With PET-OMat-S (machine-learned potential), we obtain for Hf2Ti2In2AlGa in Pmm2 (superlattice with a 1 + 1 repeat) a Hill-averaged shear modulus GH of 51.88 GPa, a Hill-averaged Young's modulus of 132.7 GPa, a Poisson's ratio νH in the Hill approximation of 0.279, a longitudinal acoustic velocity (polycrystalline average) of 4.448 km s⁻¹, a polycrystalline transverse sound velocity of 2.464 km s⁻¹ and an elastic Debye temperature θD of 306.7 K. With HSE06, we obtain for RbAlS2 in Ama2 an average volume per atom of 32.4 Å3/atom. With r2SCAN, we obtain for Eu2Li2Te2HF in P-4m2 (superlattice with a 1 + 1 repeat) a bulk modulus of 40 GPa. Calculations on Cr2Ru5Rh5 in Pmmm (1 + 1 superlattice) with PBEsol yield an average volume per atom of 13.1 Å3/atom. With LDA, we obtain for Cu3FeS4 in P-43m an average volume per atom of 17.3 Å3/atom. Calculations on HfTiCo2Pd2In2 in P4/nmm (2 + 2 superlattice) with PET-OMat-S (machine-learned potential) yield an average volume per atom of 16.0 Å3/atom. With PBEsol, we obtain for Cu2Al3 in P-3m1 a density of electronic states g(E) within roughly 0.4 eV on either side of the Fermi level of 0.263 states/eV per atom. With PBEsol+SOC, we obtain for SmScP2 in R-3m a net spin moment of 1.28 μB/atom. With SevenNet-l3i5 (machine-learned potential), we obtain for TaNb3Co4 in I4mm (remark: doubtful: it relaxed to a cell whose proportions differ from the given one's by over 8%) a bulk modulus of 266 GPa. Calculations on MgYCuAs2 in P3m1 with PBEsol yield a calculated energy gap of 0.21 eV. Calculations on IrGaSi in P2/c (superlattice with a 2 + 2 repeat) with r2SCAN yield a mean bond length at the Ga site for 5-fold coordination of 2.647 Å and a mean bond length at the Si site for 5-fold coordination of 2.455 Å. Calculations on KCuC2 in P4_2/mmc with MS-PBEl (remark: doubtful) yield a reciprocal of the direction-averaged inverse hole effective mass of 1.126 mₑ. Calculations on TiMoS2TeSe in P3m1 (superlattice with a 1 + 1 repeat) with r2SCAN+rVV10 yield an average volume per atom of 21.1 Å3/atom. With RPA@r2SCAN, we obtain for Hf2CrZn in P4/mmm a formation energy of -0.06 eV atom⁻¹. With PBEsol, we obtain for Ag4InGa in Amm2 (1 + 1 superlattice) an average volume per atom of 17.4 Å3/atom. With PBEsol, we obtain for TaNbPd2 in Pmma (1 + 1 superlattice) a formation energy of -0.33 eV atom⁻¹. With SOGGA, we obtain for Sr6Sn2O in P-3m1 an average volume per atom of 30.8 Å3/atom. With HSE06, we obtain for Fe2Co4AlGa in P4/mmm (superlattice with a 1 + 1 repeat) a density of electronic states g(E) within roughly 0.4 eV on either side of the Fermi level of 0.443 states/eV per atom, a spin polarization near the Fermi level of -42.89 % and a highest spin moment of any atom of 3.071 Bohr magnetons. With HSE06+D3(BJ), we obtain for a sheet of Ni2SnTe2 (two layers, parallel, Te over Te) a WF of 5.17 eV. With LDA, we obtain for Ti2Ni2SiGe in P2_1/m (superlattice with a 2 + 2 repeat) a calculated energy gap of 0.00 eV. With PBEsol, we obtain for C15 LaOs2 a density of electronic states g(E) within roughly 0.4 eV on either side of the Fermi level of 1.220 states/eV per atom, a single-crystal elastic constant C11 of 190.7 GPa, a single-crystal elastic constant C12 of 203.3 GPa and a single-crystal elastic constant C44 of 11.50 GPa. With HSEsol, we obtain for NbMoB4 in P6/mmm (superlattice with a 1 + 1 repeat) a density of electronic states g(E) within roughly 0.4 eV on either side of the Fermi level of 0.321 states/eV per atom. With rVV10, we obtain for a sheet of ErHCl (parallel bilayer, Cl-on-H stacking) a net spin moment of 0.88 μB/atom. Calculations on TaNbCr4 in F-43m with WC (remark: doubtful: it includes the strain energy of another functional's geometry) yield a formation energy of -0.07 eV atom⁻¹.